compound, symmetry, system, method, remark, result
m-hafnium(IV) oxide, -, "point defect Co_{i}, charge 0, spin 1/2, about C1 symmetry, nucleus: Co with 4 O at 1.92 to 2.16 Å and 5 Hf at 2.60 to 2.75 Å, part of the defect and with the most spin", DD-PBE0 on HSE06 geometries, not checked against measurements, quadrupole coupling eQVzz/h of ⁵⁹Co 118 MHz
diamond cubic elemental silicon, -, "Co_{i}–B_{Si} complex, charge 0, spin 1, about C3v symmetry, nucleus: Co with 1 B at 2.17 Å and 9 Si at 2.44 to 2.79 Å, part of the defect and with the most spin", DD-PBE0 on HSE06 geometries, not checked against measurements, quadrupole coupling eQVzz/h of ⁵⁹Co -4.95 MHz
4H-SiC, P63mc, "interstitial Co, 4H polytype, charge 0, spin 1/2, about Cs symmetry, nucleus: Co with 4 C at 1.94 to 2.03 Å and 6 Si at 2.20 to 2.32 Å, part of the defect and with the most spin", r2SCAN on HSE06 geometries, not checked against measurements; this charge is never the stable one, quadrupole coupling eQVzz/h of ⁵⁹Co 105 MHz
zincite (zinc monoxide), -, "point defect Co_{Zn}, charge 0, spin 3/2, about C3v symmetry, nucleus: Co with 4 O at 1.97 to 1.99 Å, part of the defect and with the most spin", DFT-HSE06, not checked against measurements, quadrupole coupling eQVzz/h of ⁵⁹Co -4.49 MHz; field-gradient asymmetry η 0.00
alpha-gallium mononitride, -, "point defect Co_{Ga}, charge -1, spin 3/2, about C3v symmetry, nucleus: Co with 4 N at 2.02 to 2.03 Å, part of the defect and with the most spin", r2SCAN on HSE06 geometries, not checked against measurements, quadrupole coupling eQVzz/h of ⁵⁹Co -3.86 MHz